Calculated properties

| Formula | Symmetry | System | Method | Bulk modulus [GPa] | expt. |
|---|---|---|---|---|---|
| Ba2InNbO6 (barium indium niobate) | P4/mmm | - | PBEsol | 148 | - |
| PbSe (lead selenide) | Fm-3m | on the lattice of PbS | PET-OMAD-S (machine-learned potential) | 77 | unstrained PbSe (cubic, Fm-3m): bulk modulus = 47.7 GPa (from elastic constants) |
| InGa2Al2Sb5 | R3m | - | PET-OMat-S (machine-learned potential) | 43 | - |
| LuScGaAlO6 | Cm | - | MACE-MPA-0 (machine-learned potential) | 121 | - |